Calculated properties

Q: What does DFT-r2SCAN give for hexagonal SrMgAg2 (P6_3/mmc)?
A: The mean atomic volume is 26.1 Å³/atom.

Task: estimate the G0W0@PBEsol result for monoclinic Ru3Rh7 (C2/m) (start: PBEsol).
Answer: electron lifetime at 2 eV (G0W0 on PBEsol) 3.5 fs, electron IMFP at 2 eV from PBEsol-based G0W0 3.8 nm, hole lifetime at 2 eV (G0W0 on PBEsol) 3.6 fs, inelastic mean free path λh for holes at 2 eV from one-shot GW with a PBEsol starting point 1.6 nm and electron IMFP at 5 eV from PBEsol-based G0W0 2.21 nm

Task: estimate the r²SCAN+rVV10 result for monoclinic Co8Pt3 (C2/m).
Answer: mean atomic volume 12.1 Å³/atom

Task: estimate the DFT-r2SCAN result for tetragonal Mg2Ag (I4/mmm).
Answer: formation energy from the elements -0.15 eV per atom

Q: What does r²SCAN+rVV10 give for rhombohedral Li3MgGe (R3m)?
A: The formation energy from the elements is -0.28 eV per atom.

Q: What does r²SCAN+rVV10 give for cubic zinc telluride?
A: The shear modulus G is 25 GPa and the elastic modulus (E) is 65 GPa.
When ZnTe (F-43m) is measured, the shear modulus is 23.5 GPa and the Young's modulus is 61.1 GPa.

Task: estimate the DFT-r2SCAN result for trigonal Pd6S (P-31c).
Answer: shear modulus G 32 GPa and elastic modulus (E) 89 GPa

Task: estimate the Boltzmann equation in r²SCAN+rVV10 result for triclinic Cu2ZnSiSeS3 (P1) (temperature: 300).
Answer: mean phonon thermal conductivity κph at 300 K calculated using r2SCAN with van der Waals corrections 6.14 W/m·K, minimum principal component of κph(300 K) from the BTE at the r²SCAN level 5.95 W/m·K, κL anisotropy (max/min) at 300 K from the r²SCAN phonon BTE 1.05, r2SCAN BTE mode-averaged phonon linewidth normalized by frequency at 300 K 2.54 % and Wigner coherence term as a fraction of the total lattice thermal conductivity at 300 K (r2SCAN, Boltzmann transport) 1.71 %

Task: estimate the DFT-r2SCAN result for Rb2HgSnTe4 (I-42m).
Answer: λ (r2SCAN, 0.05 holes/atom) 0.244, Allen–Dynes log-average phonon frequency (0.05 holes/atom, r2SCAN) 5.4 meV, anisotropic Tc at a doping of 0.05 holes per atom (r2SCAN) 0.0 K and superconducting critical temperature Tc at a hole concentration of 0.05 per atom in r2SCAN 0.0 K

Q: What does DFT-r2SCAN give for Mg4ZnSe5 (Cmc21)?
A: The ε∞ (r2SCAN) is 4.58.

Task: estimate the DFT-HSE06 result for rhombohedral zinc indium sulfide (R3m).
Answer: calculated band gap Eg 1.08 eV
When ZnIn2S4 (phase not stated) is measured, the band gap is 2.29 eV.

Task: estimate the r²SCAN+rVV10 result for the (4-3-11) surface of Ca3Au4 (R-3).
Answer: surface energy 0.91 J m-2

Task: estimate the DFT-r2SCAN result for rhombohedral La6UO12 (0001) (R-3).
Answer: surface energy 0.69 J m-2

Q: What does DFT-r2SCAN give for tetragonal MnGa2 (P4/mmm)?
A: The mean interband contribution to Im ε between 800 and 2500 nm is 12.8, the volume-normalized absorption cross-section of a small spherical particle in water, averaged over λ = 700–1350 nm is 8.93 μm² per μm³ and the volume-normalized absorption cross-section of a small spherical particle in water, averaged over λ = 400–700 nm is 9.8 μm² per μm³.

Q: What does AMSET without the carriers' screening of phonons (r²SCAN's bands fitted to HSE06's, with spin-orbit coupling) give for rock-salt CaTe (Fm-3m)?
A: The relative contribution of polar optical phonons to electron scattering in the pure crystal at 900 K is 97 %, the thermoelectric power factor (PF) anisotropy ratio, best/worst axis, with electron doping optimised for the best axis (AMSET, T = 900 K) is 1.0, the (S²σ)_max along the best-performing axis (n-type, T = 900 K, AMSET) is 15.6 μW/(cm K²), the n-type electrical conductivity from AMSET at a carrier density of 10¹⁹ cm⁻³ and T = 900 K is 23 S/cm and the AMSET carrier mobility at an n-type doping level of 10¹⁹ cm⁻³ and T = 900 K is 14 cm²/(V s).

Task: estimate the r²SCAN+U, for one domain at 0 K result for orthorhombic La3FeO6 (Cmc2_1).
Answer: unsigned longitudinal piezoelectric modulus d in the c direction 1.0 pC/N